Simulation summary

Task: estimate the r²SCAN+rVV10 and r²SCAN result for MgCdGe2As4 (space group I-4).
Answer: elastic stiffness C16 -1.0 GPa

Q: What does r²SCAN + spin-orbit coupling give for electrons in hexagonal elpasolite Cs2NaGaF6?
A: The max. power factor/τ (T = 300 K) is 2.9 ×10¹⁰ W/(m K² s), the max. power factor/τ (T = 600 K) is 8.0 ×10¹⁰ W/(m K² s) and the max. power factor/τ (T = 900 K) is 14 ×10¹⁰ W/(m K² s).